Simulation summary

* helium–germanium neutral-atom pair in isolation, lowest electronic state found, classical scattering by the repulsive part of the potential, by centre-of-mass energy: scalar-relativistic LDA (remark: not checked against measurements) momentum-transfer cross section at 100 eV 1.33 Å², momentum-transfer cross section at 300 eV 0.632 Å², momentum-transfer cross section at 1000 eV 0.240 Å², momentum-transfer cross section at 3000 eV 0.0871 Å²
* selenium–zirconium neutral-atom pair in isolation, lowest electronic state found, classical scattering by the repulsive part of the potential, by centre-of-mass energy: scalar-relativistic MP2 (remark: not checked against measurements; less sure, as one determinant describes the pair poorly) momentum-transfer cross section at 100 eV 4.66 Å², momentum-transfer cross section at 300 eV 2.86 Å², momentum-transfer cross section at 1000 eV 1.50 Å², momentum-transfer cross section at 3000 eV 0.803 Å²
* helium–iron neutral-atom pair in isolation, lowest electronic state found, classical scattering by the repulsive part of the potential, by centre-of-mass energy: scalar-relativistic MP2 (remark: not checked against measurements) momentum-transfer cross section at 100 eV 1.14 Å², momentum-transfer cross section at 300 eV 0.552 Å², momentum-transfer cross section at 1000 eV 0.221 Å², momentum-transfer cross section at 3000 eV 0.0760 Å²
* boron–tantalum neutral-atom pair in isolation, lowest electronic state found, classical scattering by the repulsive part of the potential, by centre-of-mass energy: scalar-relativistic PBE0 (remark: not checked against measurements) momentum-transfer cross section at 100 eV 2.49 Å², momentum-transfer cross section at 300 eV 1.46 Å², momentum-transfer cross section at 1000 eV 0.704 Å², momentum-transfer cross section at 3000 eV 0.321 Å²
* an isolated pair of neutral Ge and Ba atoms, lowest electronic state found, classical scattering by the repulsive part of the potential, by centre-of-mass energy: scalar-relativistic Hartree-Fock (remark: not checked against measurements) momentum-transfer cross section at 100 eV 5.22 Å², momentum-transfer cross section at 300 eV 3.16 Å², momentum-transfer cross section at 1000 eV 1.73 Å², momentum-transfer cross section at 3000 eV 0.904 Å²
* an isolated pair of neutral Nb and Tl atoms, lowest electronic state found, classical scattering by the repulsive part of the potential, by centre-of-mass energy: scalar-relativistic CCSD(T) (remark: not checked against measurements) momentum-transfer cross section at 100 eV 5.65 Å²
* an isolated pair of neutral Br and Tl atoms, lowest electronic state found, classical scattering by the repulsive part of the potential, by centre-of-mass energy: scalar-relativistic LDA (remark: not checked against measurements) momentum-transfer cross section at 100 eV 5.16 Å², momentum-transfer cross section at 300 eV 3.35 Å², momentum-transfer cross section at 1000 eV 1.92 Å², momentum-transfer cross section at 3000 eV 1.05 Å²
* an isolated pair of neutral Ar and Ge atoms, lowest electronic state found, classical scattering by the repulsive part of the potential, by centre-of-mass energy: scalar-relativistic CCSD(T) (remark: not checked against measurements) momentum-transfer cross section at 100 eV 3.75 Å², momentum-transfer cross section at 300 eV 2.13 Å², momentum-transfer cross section at 1000 eV 1.06 Å²
* an isolated pair of neutral Au and Bi atoms, lowest electronic state found, classical scattering by the repulsive part of the potential, by centre-of-mass energy: scalar-relativistic PBE0 (remark: not checked against measurements) momentum-transfer cross section at 100 eV 6.23 Å², momentum-transfer cross section at 300 eV 4.19 Å², momentum-transfer cross section at 1000 eV 2.47 Å², momentum-transfer cross section at 3000 eV 1.42 Å²
* krypton–rhenium neutral-atom pair in isolation, lowest electronic state found, classical scattering by the repulsive part of the potential, by centre-of-mass energy: scalar-relativistic r2SCAN (remark: not checked against measurements) momentum-transfer cross section at 100 eV 5.05 Å², momentum-transfer cross section at 300 eV 3.23 Å², momentum-transfer cross section at 1000 eV 1.81 Å², momentum-transfer cross section at 3000 eV 1.00 Å²
* lithium–niobium neutral-atom pair in isolation, lowest electronic state found, classical scattering by the repulsive part of the potential, by centre-of-mass energy: scalar-relativistic MP2 (remark: not checked against measurements) momentum-transfer cross section at 100 eV 1.98 Å², momentum-transfer cross section at 300 eV 1.02 Å², momentum-transfer cross section at 1000 eV 0.438 Å², momentum-transfer cross section at 3000 eV 0.163 Å²
* fluorine–neon neutral-atom pair in isolation, lowest electronic state found, classical scattering by the repulsive part of the potential, by centre-of-mass energy: scalar-relativistic PBE0 (remark: not checked against measurements) momentum-transfer cross section at 100 eV 1.61 Å², momentum-transfer cross section at 300 eV 0.860 Å², momentum-transfer cross section at 1000 eV 0.382 Å², momentum-transfer cross section at 3000 eV 0.143 Å²
* aluminum–phosphorus neutral-atom pair in isolation, lowest electronic state found, classical scattering by the repulsive part of the potential, by centre-of-mass energy: scalar-relativistic ωB97M-V (remark: not checked against measurements) momentum-transfer cross section at 100 eV 2.72 Å², momentum-transfer cross section at 300 eV 1.45 Å², momentum-transfer cross section at 1000 eV 0.674 Å², momentum-transfer cross section at 3000 eV 0.267 Å²
* hydrogen–antimony neutral-atom pair in isolation, lowest electronic state found, classical scattering by the repulsive part of the potential, by centre-of-mass energy: scalar-relativistic MP2 (remark: not checked against measurements) momentum-transfer cross section at 100 eV 1.18 Å², momentum-transfer cross section at 300 eV 0.550 Å², momentum-transfer cross section at 1000 eV 0.204 Å², momentum-transfer cross section at 3000 eV 0.0654 Å²
* an isolated pair of neutral O and Ga atoms, lowest electronic state found, classical scattering by the repulsive part of the potential, by centre-of-mass energy: scalar-relativistic CCSD(T) (remark: not checked against measurements) momentum-transfer cross section at 100 eV 2.35 Å², momentum-transfer cross section at 300 eV 1.34 Å², momentum-transfer cross section at 1000 eV 0.636 Å²
* arsenic–tungsten neutral-atom pair in isolation, lowest electronic state found, classical scattering by the repulsive part of the potential, by centre-of-mass energy: scalar-relativistic ωB97M-V (remark: not checked against measurements) momentum-transfer cross section at 100 eV 4.71 Å², momentum-transfer cross section at 300 eV 3.01 Å², momentum-transfer cross section at 1000 eV 1.69 Å², momentum-transfer cross section at 3000 eV 0.953 Å²
* an isolated pair of neutral Mo and Hg atoms, lowest electronic state found, classical scattering by the repulsive part of the potential, by centre-of-mass energy: scalar-relativistic Hartree-Fock (remark: not checked against measurements) momentum-transfer cross section at 100 eV 5.61 Å², momentum-transfer cross section at 300 eV 3.53 Å², momentum-transfer cross section at 1000 eV 2.05 Å², momentum-transfer cross section at 3000 eV 1.15 Å²
* silicon–molybdenum neutral-atom pair in isolation, lowest electronic state found, classical scattering by the repulsive part of the potential, by centre-of-mass energy: scalar-relativistic Hartree-Fock (remark: not checked against measurements) momentum-transfer cross section at 100 eV 3.85 Å², momentum-transfer cross section at 300 eV 2.29 Å², momentum-transfer cross section at 1000 eV 1.10 Å², momentum-transfer cross section at 3000 eV 0.527 Å²
* helium–thallium neutral-atom pair in isolation, lowest electronic state found, classical scattering by the repulsive part of the potential, by centre-of-mass energy: scalar-relativistic r2SCAN (remark: not checked against measurements) momentum-transfer cross section at 100 eV 1.93 Å², momentum-transfer cross section at 300 eV 0.984 Å², momentum-transfer cross section at 1000 eV 0.422 Å², momentum-transfer cross section at 3000 eV 0.168 Å²
* an isolated pair of neutral O and Mo atoms, lowest electronic state found, classical scattering by the repulsive part of the potential, by centre-of-mass energy: scalar-relativistic Hartree-Fock (remark: not checked against measurements) momentum-transfer cross section at 100 eV 2.52 Å², momentum-transfer cross section at 300 eV 1.58 Å², momentum-transfer cross section at 1000 eV 0.800 Å², momentum-transfer cross section at 3000 eV 0.360 Å²
* beryllium–tungsten neutral-atom pair in isolation, lowest electronic state found, classical scattering by the repulsive part of the potential, by centre-of-mass energy: scalar-relativistic ωB97M-V (remark: not checked against measurements) momentum-transfer cross section at 100 eV 2.35 Å², momentum-transfer cross section at 300 eV 1.33 Å², momentum-transfer cross section at 1000 eV 0.621 Å², momentum-transfer cross section at 3000 eV 0.274 Å²
* an isolated pair of neutral Tc and La atoms, lowest electronic state found, classical scattering by the repulsive part of the potential, by centre-of-mass energy: scalar-relativistic PBE0 (remark: not checked against measurements) momentum-transfer cross section at 100 eV 5.01 Å², momentum-transfer cross section at 300 eV 3.41 Å², momentum-transfer cross section at 1000 eV 1.96 Å², momentum-transfer cross section at 3000 eV 1.07 Å²
* an isolated pair of neutral V and Te atoms, lowest electronic state found, classical scattering by the repulsive part of the potential, by centre-of-mass energy: scalar-relativistic CCSD(T) (remark: not checked against measurements) momentum-transfer cross section at 100 eV 4.69 Å², momentum-transfer cross section at 300 eV 2.88 Å², momentum-transfer cross section at 1000 eV 1.48 Å², momentum-transfer cross section at 3000 eV 0.763 Å²
* zirconium–bismuth neutral-atom pair in isolation, lowest electronic state found, classical scattering by the repulsive part of the potential, by centre-of-mass energy: scalar-relativistic ωB97M-V (remark: not checked against measurements) momentum-transfer cross section at 100 eV 5.93 Å², momentum-transfer cross section at 300 eV 3.73 Å², momentum-transfer cross section at 1000 eV 2.10 Å², momentum-transfer cross section at 3000 eV 1.16 Å²